Computed values

crystal	symmetry	system	theory	atomic volume [Å^3/atom]
tetragonal NiZrGeAs	P4/nmm, No. 129	under 4 GPa	r2SCAN	15.7
monoclinic ZrTi3O8	Pm, No. 6	-2.4% uniaxial strain parallel to [010]	PET-MAD-S 1.6 (machine-learned potential)	11.9
monoclinic HfNbSe2Te2	C2/m, No. 12	(100) biaxial strain, ε = +0.5%	rev-vdW-DF2	25.8
tetragonal RbMnSe2	I-4m2, No. 119	-	SCAN+rVV10	27.7